{"formula": "NiCu5Al6", "sg": "Cmmm", "case": "neutral Cu vacancy (site 2 of 3), 36-atom cell, from the pure elements", "xc": "AM05", "remark": "doubtful: it includes the strain energy of another functional's geometry", "formation energy E_f [eV]": 0.25}
{"formula": "ordered CoSi0.5Ge1.5", "sg": "Pn-3m, no. 224", "xc": "SOGGA11", "electronic density of states near the Fermi level (within about 0.4 eV) [states/eV per atom]": 0.546, "energy of mixing ΔE_mix (reference states: CoSi2 and CoGe2, both in space group Fm-3m) [meV atom⁻¹]": 28.43}
{"formula": "NiPtRhW", "sg": "I-4m2, no. 119", "case": "(100) slab, 7.6 Å thick layer", "xc": "r2SCAN meta-GGA", "⟨d_NN⟩ [Å]": 2.538, "film thickness (nucleus to nucleus) [Å]": 5.772, "minimum atomic pair distance r_min [Å]": 2.501}
{"formula": "Ca3Zn2Ga9", "sg": "C2/m", "case": "Hg substituting for Ga (12-fold site), 1 in 18", "xc": "PET-OMat-S (machine-learned potential)", "ΔE_sub [eV]": 0.06}
{"formula": "In2S3Si", "sg": "P-1, no. 2", "xc": "HSE06 hybrid DFT", "calculated VBM–CBM gap [eV]": 2.03}
{"formula": "AlPt3Si4Y2", "sg": "P-4m2, no. 115", "case": "neutral antisite Pt on the Y sublattice (Pt_Y), 30-atom supercell, elemental reference states", "xc": "r2SCAN meta-GGA", "formation energy E_f [eV]": 3.41}
{"formula": "Ag4Ba2InSn3", "sg": "C222, no. 21", "case": "Ge substituting for Sn (Ge_Sn) (5-fold site), substituted fraction x = 1/9", "xc": "GGA-PBEsol", "electronic density of states near the Fermi level (within about 0.4 eV) [states/eV per atom]": 0.498}
{"formula": "In6Pd", "sg": "P4/mmm, no. 123", "case": "neutral In-site vacancy (V_In) (site 2 of 3), simulation box of 28 atoms", "xc": "HSE06 hybrid DFT", "electronic density of states near the Fermi level (within about 0.4 eV) [states/eV per atom]": 0.415}
{"formula": "CdCu2Yb5", "sg": "Fmmm, no. 69", "case": "Ta substituting for Yb (Ta_Yb) (3-fold site), substituted fraction x = 1/20", "xc": "HSE06 hybrid DFT", "remark": "doubtful", "electronic density of states near the Fermi level (within about 0.4 eV) [states/eV per atom]": 0.573}
{"formula": "Ag2CuMg", "sg": "Fm-3m, no. 225", "case": "(110) slab, 6.7 Å thick layer", "xc": "HSE06 hybrid DFT", "calculated VBM–CBM gap [eV]": 0.00}
{"formula": "Nb3WCN3", "sg": "P3m1", "case": "(11-20) surface, 5.9 Å film", "xc": "GGA-PBEsol", "E_vac − E_F [eV]": 4.20}
{"formula": "BaRh2Zn", "sg": "R-3m", "case": "(11-20) surface, 6.6 Å film", "xc": "r2SCAN meta-GGA", "E_vac − E_F [eV]": 3.32}
{"formula": "Cr3N4Nb4W", "sg": "Amm2, no. 38", "case": "neutral N-site vacancy (V_N) (site 3 of 3), 24-atom supercell, elemental reference states", "xc": "HSE06 hybrid DFT", "remark": "doubtful: it includes the strain energy of another functional's geometry", "formation energy E_f [eV]": 2.83}
{"formula": "FeCoSi", "sg": "Pnma", "xc": "HSE06 hybrid DFT", "calculated VBM–CBM gap [eV]": 0.00}
{"formula": "Zn2Pt19Ag15", "sg": "P1", "case": "close pair", "xc": "r2SCAN meta-GGA", "remark": "doubtful: the reference from which the result counts may be unsound", "binding energy E_b of the defect pair (negative for attraction) [eV]": -0.245}
{"formula": "ordered In0.625Ga0.375Se", "sg": "Pm, no. 6", "case": "S substituting for Se (S_Se) (site 8 of 8), 12.5% S-doped", "xc": "M06-SX", "calculated widest gap in the density of states around E_F [eV]": 1.533, "calculated occupied-unoccupied gap [eV]": 1.533}